W(NtBu)2(NMe2)2 adsorbed on amorphous SiO2 with 4.1 Si-CH3 per nm², undissociated, 0.34 molecules/nm² / HSE06-D3//r²SCAN+rVV10 (remark: not checked against measurements; one small patch, and a learned potential made the glass) / adsorption energy, negative when adsorption is favourable -1.06 eV
HNMe2-adsorbed clean Mo(110) slab, undissociated, 0.89 molecules/nm² / rev-vdW-DF2 (remark: the same calculation in r2SCAN+rVV10 missed its lab check) / adsorption energy, negative when adsorption is favourable -1.31 eV
MoI<sub>3</sub> adsorbed on the (110) facet of tetragonal-phase MoSi<sub>2</sub> terminated by molybdenum and silicon / optB88-vdW//rev-vdW-DF2 (remark: the same calculation in rev-vdW-DF2 missed its lab check) / surface binding energy of the adsorbate, E<sub>b</sub> (negative if bound) -5.68 eV / formation energy (reference species: Mo(s), HI(g), H<sub>2</sub>(g)) -5.09 eV
HCl adsorbed on Si-terminated tetragonal WSi2(112) / r²SCAN+rVV10//rev-vdW-DF2 (remark: the same calculation in rev-vdW-DF2 missed its lab check) / surface binding energy of the adsorbate, E<sub>b</sub> (negative if bound) -0.29 eV
As(OEt)3 adsorbed on hydroxylated α-Al2O3(0001), with 15.3 bridging OH per nm², undissociated, 0.73 molecules/nm² / ωB97M-V//r²SCAN+rVV10 (remark: not checked against measurements) / adsorption energy, negative when adsorption is favourable -1.17 eV
CH<sub>4</sub> on the (111) surface of copper / rev-vdW-DF2 (remark: this method missed its lab check) / surface binding energy of the adsorbate, E<sub>b</sub> (negative if bound) -0.12 eV
Ru(EtCp)2 adsorbed on β-Si3N4(0001) with 6.0 OH and 6.0 NH per nm², undissociated, 0.67 molecules/nm² / r²SCAN+rVV10 (remark: not checked against measurements; the surface is metastable, as it has a lower form) / adsorption energy, negative when adsorption is favourable -0.85 eV
SiH3(NEt2) adsorbed on bare NiAl(110), undissociated, 1.08 molecules/nm² / vdW-DF2 (remark: the same calculation in r2SCAN+rVV10 missed its lab check) / adsorption energy, negative when adsorption is favourable -0.25 eV
SiMe3Cl adsorbed on Si(100)-(2×1), with one OH and one H on each dimer, and every OH on the same side of the row, undissociated, 0.85 molecules/nm² / RPA+rSE@PBEsol//r²SCAN+rVV10 (remark: not checked against measurements) / adsorption energy, negative when adsorption is favourable -0.48 eV
OH adsorption complex on an isolated two-dimensional MoS<sub>2</sub> single layer, undissociated, 0.72 molecules/nm² / r²SCAN+rVV10 (remark: not checked against measurements) / adsorption energy, negative when adsorption is favourable -0.51 eV
Co(CO)<sub>3</sub>(NO) on (2×1) Si<sub>0.5</sub>Ge<sub>0.5</sub>(100) with the dimer dangling bonds saturated by hydrogen, one H per dimer atom, undissociated, 0.82 molecules/nm² / rev-vdW-DF2//r²SCAN+rVV10 (remark: not checked against measurements; one random arrangement of the alloy) / adsorption energy, negative when adsorption is favourable -0.28 eV
SiF<sub>4</sub> on the (111) surface of iridium / rev-vdW-DF2 (remark: this method missed its lab check) / surface binding energy of the adsorbate, E<sub>b</sub> (negative if bound) -0.22 eV / formation energy referenced to gas-phase HF, SiH<sub>4</sub> and H<sub>2</sub> -5.37 eV
TiCl<sub>4</sub>/C54-TiSi<sub>2</sub>(111) (Si-terminated, Si precoverage 8.8 nm⁻²), surface cell area 1.36 nm² / r²SCAN+rVV10//rev-vdW-DF2 (remark: the same calculation in rev-vdW-DF2 missed its lab check on clean surfaces) / surface binding energy of the adsorbate, E<sub>b</sub> (negative if bound) -0.54 eV / change in E<sub>ads</sub> with respect to the pristine surface (positive = less strongly bound) 0.23 eV
CH<sub>3</sub>OH adsorbed on the Co/Si termination of CoSi(100) / RPBE//rev-vdW-DF2 (remark: the same calculation in rev-vdW-DF2 missed its lab check) / surface binding energy of the adsorbate, E<sub>b</sub> (negative if bound) -0.27 eV / formation energy referenced to gas-phase CH<sub>4</sub>, H<sub>2</sub>O and H<sub>2</sub> 1.02 eV
Al(CH3CH(CH2)CH3)3 adsorbed on Al-terminated θ-CuAl2(001) precovered with 1.6 dmap per nm², 1.83 nm² cell, dmap: 1-dimethylamino-2-propoxide / rev-vdW-DF2 (remark: this method missed its lab check on clean surfaces; an adsorbed state may be short-lived; only a state on top of the layer, and a chemisorbed one may have been missed; it may split as it lands) / surface binding energy of the adsorbate, E<sub>b</sub> (negative if bound) -0.75 eV
HCl adsorbed on bare hexagonal La<sub>2</sub>O<sub>3</sub>(0001), undissociated, 0.83 molecules/nm² / RPA+rSE@PBEsol//r²SCAN+rVV10 (remark: not checked against measurements; at best metastable, as a reacted form is lower in r2SCAN+rVV10) / adsorption energy, negative when adsorption is favourable -0.26 eV